Relaxed structures from a DFT study of a free-standing (101) film of 8 cation layers cut from polar orthorhombic (Pca21) Hf0.5Zr0.5O2; polar axis c, Hf and Zr in alternate planes, with 3 HF taken up on each face per 37 Å² cell

They can include metastable forms, forms that only their symmetry keeps from distorting, and reference structures, such as a clean host or a free molecule. Many lattices were held, and may come from another functional. Learned potentials proposed many of the starting structures, and made any amorphous part.

A film (6 F, 6 H, 8 Hf, 32 O and 8 Zr atoms), relaxed in r2SCAN+rVV10:
60
Lattice="5.0387 0 0 0 7.3042 0 0 0 32" pbc="T T F"
H 2.173 7.052 6.994
O 2.298 0.444 7.648
H 3.267 0.59 7.762
F 1.403 4.317 7.772
F 4.779 0.513 8.455
H 3.335 5.778 8.796
F 4.429 3.178 9.433
O 2.694 5.793 9.514
Hf 1.299 0.235 9.696
Zr 1.227 4.039 9.692
O 2.119 2.12 9.753
O 0.253 5.806 10.216
O 0.175 1.019 11.229
Zr 3.586 2.188 11.281
O 2.585 0.135 11.435
O 2.402 4.061 11.385
Hf 3.725 5.646 11.572
O 4.87 3.833 11.91
O 2.665 2.122 13.095
O 4.744 6.43 13.126
Zr 1.313 0.333 13.181
O 2.377 5.595 13.329
Hf 1.327 3.751 13.385
O 0.251 1.991 13.899
O 0.267 4.539 14.936
O 2.344 0.263 14.952
Zr 3.686 5.739 15.033
O 2.637 3.672 15.126
Hf 3.694 1.859 15.227
O 4.756 0.093 15.741
O 4.718 2.657 16.793
O 2.625 5.649 16.773
Zr 1.317 3.842 16.853
O 2.349 1.797 16.971
Hf 1.313 7.265 17.072
O 0.219 5.493 17.567
O 0.27 0.739 18.641
O 2.354 3.773 18.629
Zr 3.684 1.948 18.677
O 2.649 7.193 18.782
Hf 3.697 5.375 18.934
O 4.763 3.595 19.43
O 2.588 1.845 20.394
Zr 1.31 0.037 20.522
O 4.672 6.15 20.53
O 2.248 5.353 20.599
Hf 1.345 3.466 20.748
O 0.217 1.721 21.282
O 2.447 0.02 22.215
O 2.844 3.462 22.266
O 0.36 4.41 22.386
Zr 3.52 5.48 22.39
Hf 3.666 1.625 22.55
F 4.755 7.114 23.072
H 0.45 3.882 23.2
F 4.9 2.309 23.995
H 1.44 1.702 24.332
F 3.115 5.285 24.261
O 2.417 1.652 24.427
H 2.676 2.379 25.006

A film (6 F, 6 H, 8 Hf, 32 O and 8 Zr atoms), relaxed in r2SCAN+rVV10:
60
Lattice="5.0387 0 0 0 7.3042 0 0 0 31.5" pbc="T T F"
H 0.241 1.251 6.976
F 1.396 4.024 7.372
F 2.442 0.389 7.489
H 3.932 0.65 7.59
O 4.931 0.686 7.676
H 3.16 5.675 8.221
F 4.386 3.146 8.978
O 2.652 5.693 9.041
Hf 1.375 0.187 9.222
Zr 1.194 4.009 9.3
O 2.083 2.121 9.416
O 0.191 5.838 9.648
O 0.129 0.955 10.723
Zr 3.607 2.188 10.834
O 2.572 0.095 10.961
O 2.433 4.081 10.973
Hf 3.749 5.655 11.08
O 4.934 3.843 11.376
O 2.659 2.107 12.638
Zr 1.308 0.326 12.716
O 4.759 6.401 12.652
Hf 1.347 3.759 12.917
O 2.379 5.614 12.886
O 0.228 1.998 13.386
O 2.339 0.275 14.493
O 0.259 4.526 14.462
Zr 3.69 5.742 14.565
Hf 3.694 1.864 14.75
O 2.635 3.675 14.657
O 4.767 0.102 15.246
O 4.721 2.654 16.317
O 2.62 5.656 16.302
Zr 1.311 3.849 16.382
O 2.35 1.808 16.502
Hf 1.314 7.276 16.594
O 0.208 5.505 17.08
O 0.264 0.744 18.163
Zr 3.683 1.957 18.203
O 2.351 3.783 18.157
O 2.644 7.204 18.307
Hf 3.692 5.387 18.455
O 4.763 3.608 18.946
O 2.583 1.856 19.919
Zr 1.304 0.048 20.045
O 2.243 5.366 20.121
O 4.667 6.16 20.052
Hf 1.341 3.479 20.27
O 0.209 1.734 20.798
O 2.441 0.032 21.738
O 2.84 3.475 21.787
O 0.355 4.422 21.907
Zr 3.515 5.492 21.91
Hf 3.66 1.637 22.069
F 4.751 7.127 22.588
H 0.444 3.894 22.721
F 4.896 2.32 23.513
F 3.104 5.301 23.78
H 1.434 1.716 23.851
O 2.412 1.666 23.945
H 2.671 2.394 24.524

A film (6 F, 6 H, 8 Hf, 32 O and 8 Zr atoms), relaxed in r2SCAN+rVV10:
60
Lattice="5.0387 0 0 0 7.3042 0 0 0 31.8" pbc="T T F"
H 0.274 4.215 6.989
H 1.011 5.584 7.369
O 0.989 4.594 7.509
F 1.149 7.158 7.585
H 3.164 5.758 8.638
F 4.229 0.896 9.08
F 4.259 3.382 9.217
O 2.528 5.736 9.361
O 1.897 2.213 9.474
Hf 1.135 0.308 9.552
Zr 1.084 4.092 9.744
O 0.121 5.913 10.08
Zr 3.559 2.122 10.951
O 2.547 0.156 11.193
O 0.227 1.13 11.288
O 2.426 4.002 11.268
Hf 3.647 5.67 11.426
O 4.936 3.84 11.616
O 2.736 2.08 12.881
O 4.707 6.433 12.949
Zr 1.3 0.35 13.023
O 2.333 5.624 13.144
Hf 1.363 3.713 13.219
O 0.323 2.032 13.821
O 0.287 4.561 14.743
O 2.358 0.264 14.799
O 2.662 3.684 14.917
Zr 3.699 5.749 14.853
Hf 3.7 1.861 15.046
O 4.774 0.099 15.549
O 4.708 2.685 16.617
O 2.64 5.646 16.596
Zr 1.319 3.851 16.664
O 2.35 1.82 16.781
Hf 1.332 7.273 16.884
O 0.228 5.507 17.378
O 0.28 0.759 18.445
O 2.348 3.783 18.446
Zr 3.691 1.963 18.491
O 2.659 7.212 18.589
Hf 3.698 5.386 18.74
O 4.759 3.615 19.246
O 2.592 1.86 20.207
Zr 1.311 0.055 20.331
O 4.674 6.17 20.332
O 2.25 5.372 20.403
Hf 1.351 3.483 20.555
O 0.219 1.74 21.086
O 2.45 0.038 22.023
O 2.848 3.483 22.071
O 0.365 4.43 22.191
Zr 3.525 5.499 22.19
Hf 3.668 1.644 22.355
F 4.763 7.134 22.865
H 0.457 3.906 23.007
F 4.9 2.326 23.804
H 1.439 1.722 24.136
F 3.115 5.31 24.06
O 2.417 1.671 24.229
H 2.678 2.395 24.811

A film (6 F, 6 H, 8 Hf, 32 O and 8 Zr atoms), relaxed in r2SCAN+rVV10:
60
Lattice="5.0387 0 0 0 7.3042 0 0 0 31.1" pbc="T T F"
H 2.373 1.795 6.983
F 1.775 3.573 7.235
O 2.632 0.9 7.274
H 3.626 0.893 7.334
F 0.109 0.709 7.39
H 3.242 5.808 7.858
O 2.659 5.86 8.627
F 4.432 3.121 8.744
Hf 1.292 0.272 8.927
Zr 1.309 4.055 9.081
O 0.198 5.761 9.055
O 1.92 2.113 9.619
O 4.555 0.639 10.039
Hf 3.874 5.929 10.562
Zr 3.78 2.365 10.698
O 2.559 4.294 10.79
O 2.093 7.045 10.861
O 0.022 4.037 10.96
O 2.573 2.11 12.359
O 4.576 6.466 12.366
O 0.048 1.928 12.519
Hf 1.301 3.79 12.599
Zr 1.332 0.251 12.698
O 2.026 5.59 13.209
O 4.567 4.086 13.716
Hf 3.838 2.125 14.215
Zr 3.847 5.89 14.323
O 2.572 0.45 14.425
O 2.04 3.221 14.531
O 0.04 0.308 14.6
O 4.549 2.674 16.032
O 2.582 5.587 15.973
O 0.058 5.467 16.157
Hf 1.335 7.289 16.237
Zr 1.317 3.749 16.356
O 2.066 1.795 16.811
O 4.663 0.316 17.468
Hf 3.825 5.634 17.847
Zr 3.827 2.088 17.998
O 2.581 3.94 18.08
O 2.076 6.746 18.114
O 0.052 3.789 18.272
O 2.48 1.711 19.548
O 4.478 6.131 19.67
Hf 1.409 3.459 19.872
Zr 1.225 7.267 19.939
O 5.028 1.803 20.038
O 1.96 5.381 20.248
O 2.812 3.416 21.414
F 0.145 4.117 21.414
Zr 3.527 5.461 21.541
O 2.541 0.099 21.564
Hf 3.758 1.672 21.697
O 5.036 7.057 21.919
H 0.592 7.081 22.677
F 0.122 2.097 23.048
H 1.682 2.023 23.531
F 3.277 5.294 23.464
O 2.651 1.902 23.67
H 2.96 2.702 24.117

A film (6 F, 6 H, 8 Hf, 32 O and 8 Zr atoms), relaxed in r2SCAN+rVV10:
60
Lattice="5.0387 0 0 0 7.3042 0 0 0 30.6" pbc="T T F"
H 2.331 1.688 6.985
F 1.748 3.465 7.24
O 2.588 0.792 7.274
H 3.582 0.784 7.335
F 0.066 0.601 7.394
H 3.203 5.699 7.861
O 2.62 5.753 8.629
F 4.394 3.012 8.743
Hf 1.252 0.163 8.928
Zr 1.27 3.948 9.083
O 0.158 5.653 9.055
O 1.879 2.005 9.621
O 4.511 0.53 10.038
Hf 3.834 5.822 10.564
Zr 3.742 2.257 10.695
O 2.519 4.186 10.793
O 2.048 6.932 10.862
O 5.021 3.932 10.959
O 2.534 1.998 12.355
O 4.528 6.363 12.369
O 0.012 1.821 12.511
Hf 1.26 3.682 12.597
Zr 1.293 0.141 12.701
O 1.982 5.481 13.217
O 4.521 3.981 13.707
Hf 3.798 2.015 14.201
Zr 3.801 5.783 14.33
O 2.532 0.346 14.436
O 1.996 3.104 14.529
O 0.011 0.196 14.588
O 4.473 2.572 16.018
O 2.535 5.495 15.989
O 0.015 5.342 16.147
Hf 1.269 7.176 16.239
Zr 1.271 3.646 16.349
O 1.955 1.675 16.856
O 4.52 0.174 17.351
Hf 3.79 5.519 17.855
Zr 3.757 1.97 17.966
O 2.492 3.871 18.066
O 5.013 3.69 18.219
O 2.024 6.626 18.18
O 2.477 1.77 19.619
O 4.503 6.04 19.689
O 5.011 1.504 19.786
Hf 1.173 3.399 19.87
Zr 1.275 7.135 19.987
O 1.932 5.122 20.53
O 4.395 3.657 20.958
O 2.618 0.025 21.508
Hf 3.739 1.72 21.459
Zr 3.715 5.491 21.66
F 1.869 2.682 21.806
O 0.027 7.259 21.946
H 0.609 0.022 22.714
F 2.518 5.086 23.202
F 4.185 2.201 23.302
H 1.001 4.877 23.288
O 0.009 4.867 23.351
H 4.791 3.962 23.615
